Compound  Case  Method  Remark  Total energy relative to the AbC AcB stacking [meV per unit cell]  Perpendicular distance between facing atomic planes of neighbouring layers [Å]
vertically stacked bilayer of SnSSe over ZrSe2 (SnSSe ordered Se-Sn-S from below) in AbC CbA stacking  site letters run upward, cations lowercase and anions uppercase, layers constrained to equal in-plane lattice constants  rev-vdW-DF2  not checked against measurements; sensitive to the choice of valence shells  83.08  3.622